C4H8N2O3 (space group P21), at 3 GPa; r²SCAN+D3(BJ) (remark: doubtful); hole mass (harmonic mean over directions) 2.081 m_e
HfFe4Al8 (space group I4/mmm, No. 139), under 5 GPa pressure; PBEsol; bulk modulus 168 GPa
Ti2Co4InAl (space group P4/mmm, No. 123); r2SCAN (remark: doubtful); volume 13.2 Å³ per atom
TaHfW4 (space group C2/m), on the lattice of TaNbW4; WC; density of states within about 0.2 eV of the Fermi level 0.587 states/eV per atom